KCeSe$_2$ [R-3m, no. 166] / r2SCAN+rVV10 / shortest Ce–Se bond length 2.99 Å / shortest K–Se bond length 3.32 Å
Y2PdSi3 [Imm2] / r2SCAN meta-GGA / unscreened free-carrier plasma energy ħω_p 3.83 eV / minimum principal-axis bare plasma energy ħω_p,min 3.47 eV / ħω of the lowest plasmon 14.84 eV / solar absorptance α$_s$ (opaque) 47 % / daylight transmittance of a 10 nm film 29 % / hyperbolic bandwidth 0.00 eV
CuAu3 [Pm-3m] / r2SCAN meta-GGA / electric field gradient (EFG) V$_{zz}$ at copper nuclei 0.00 ×10²¹ V/m²
Mg$_7$Ga$_5$Sn [Imm2, no. 44], 119Sn Mössbauer parameters / r2SCAN meta-GGA / δ$_{IS}$ (Sn, rel. to CaSnO$_3$ or SnO$_2$) 2.73 mm/s / quadrupole splitting (QS) at the Sn site -0.47 mm/s / electric field gradient (EFG) V$_{zz}$ at tin nuclei 5.64 ×10²¹ V/m² / EFG asymmetry (Sn) 0.08
FeCu3 [P4/mmm] / r2SCAN meta-GGA / R at λ = 450 nm 57 % / R at λ = 550 nm 67 % / R at λ = 633 nm 66 % / R at λ = 650 nm 67 %
La$_2$U$_2$Se$_7$ [Imm2, no. 44] / r2SCAN+rVV10 / mean atoms-in-molecules (AIM) charge on La 1.83 e / mean atoms-in-molecules (AIM) charge on U 1.98 e / mean atoms-in-molecules (AIM) charge on Se -1.09 e
C$_{16}$H$_{18}$OS [P-1, no. 2] / r2SCAN+rVV10 / electron m* at 4° relative to the a axis 4.1 m_e / effective mass of electrons (16° from the normal to the a–c plane) 34 m_e
Ti3Pd4Sb4 [I-42m] / r2SCAN meta-GGA / ΔE$_{hull}$ 0.0 meV atom⁻¹ / cohesive energy E$_c$ 4.35 eV/atom / ρ$_{calc}$ 7.55 g cm⁻³ / formation energy per atom including spin-orbit coupling -0.653 eV/atom
Ca$_2$Pd$_3$Si$_2$ [C2/m, no. 12] / r2SCAN meta-GGA / unscreened free-carrier plasma energy ħω_p 3.59 eV / minimum principal-axis bare plasma energy ħω_p,min 1.15 eV / ħω of the lowest plasmon 14.49 eV / localised surface plasmon Q factor (−ε$_1$/ε$_2$) for 633 nm light 0.39 / solar absorptance α$_s$ (opaque) 43 % / daylight transmittance of a 10 nm film 42 %
CdH2Se2O8 [P21/c] / r2SCAN meta-GGA / hole eff. mass (10° from a) 5.0 m_e / hole eff. mass (b direction) 14 m_e / m$_h$ at 10° to the (001) plane normal 17 m_e
LiPb2SbS4 [Imma] / r2SCAN meta-GGA / average Bader volume of Li 4.1 Å³ / average Bader volume of Pb 23.9 Å³ / average Bader volume of Sb 20.5 Å³ / average Bader volume of S 28.7 Å³
RbMgFe$_2$Br$_8$ [P1, no. 1] / r2SCAN+U+rVV10 / magnitude of the Mg quadrupole coupling constant 1.29 MHz / frequency of the uppermost Mg NQR line 0.372 MHz
C$_{30}$H$_{24}$CoN$_4$O$_8$ [P-1, no. 2] / r2SCAN+rVV10 / effective hole mass m$_h$ parallel to [011] 6.0 m_e
GaCrRuO$_6$ [P4$_2$nm, no. 102] / r2SCAN+U / shortest Cr–O bond length 1.90 Å / shortest Ru–O bond length 1.92 Å / shortest Ga–O bond length 1.95 Å
Co$_3$FeS$_8$ [R-3, no. 148] / r2SCAN meta-GGA / per-atom electron population of the occupied Co(3d) states 7.7 / barycentre of the filled part of the Co 3d band referenced to the Fermi energy -2.12 eV / per-atom electron population of the occupied Fe(3d) states 6.8 / barycentre of the filled part of the Fe 3d band referenced to the Fermi energy -2.00 eV / per-atom electron population of the occupied S(3p) states 4.3 / barycentre of the filled part of the S 3p band referenced to the Fermi energy -5.29 eV
C$_5$H$_5$CoN$_5$O$_3$ [P-1, no. 2] / r2SCAN+rVV10 / elastic stiffness constant C$_{24}$ -16.2 GPa / elastic stiffness constant C$_{25}$ -3.6 GPa / elastic stiffness constant C$_{26}$ 14.2 GPa / elastic stiffness constant C$_{34}$ -6.1 GPa / elastic stiffness constant C$_{35}$ -2.1 GPa / elastic stiffness constant C$_{36}$ 2.9 GPa